First-principles data

MgBeGe2P4 (space group No. 82) (+2% biaxial strain parallel to (110), zero out-of-plane strain) was studied in DFT (r2SCAN) (remark: without LO-TO splitting), where its highest Γ-point phonon frequency equals 489 cm-1.

Within DFT (PBEsol), GeS2 (space group No. 43) (uniaxial strain ∥ [010]: -1.6%) (remark: without LO-TO splitting) is found to have a highest Γ-point phonon frequency of 428 cm-1.

MgIn2HfO6 (space group No. 146) (-4.5% strain along [11-20], no Poisson relaxation) was studied in hybrid DFT (HSE06) (remark: without LO-TO splitting), where its highest Γ-point phonon frequency equals 716 cm-1.

Within PET-MAD-S 1.6 (machine-learned potential), BiSbV2O8 (space group No. 3) (remark: without LO-TO splitting) is found to have a highest Γ-point phonon frequency of 893 cm-1.

Ca2Bi2O7 (space group No. 12) (with the lattice vectors of Ca2V2O7) was studied in r2SCAN+D3(BJ) (remark: without LO-TO splitting), where its highest Γ-point phonon frequency equals 767 cm-1.

CaRh3SnGe (space group No. 187) was studied in rev-vdW-DF2 (remark: without LO-TO splitting), where its highest Γ-point phonon frequency equals 257 cm-1.

Hf3Si2 (space group No. 127) (ε_biax = +1% in the (001) plane) was studied in DFT (PBEsol) (remark: without LO-TO splitting), where its highest Γ-point phonon frequency equals 405 cm-1.

HgZnTe2 (space group I-42d) (at 1.5 GPa) was studied in DFT (PBEsol) (remark: without LO-TO splitting), where its highest Γ-point phonon frequency equals 194 cm-1.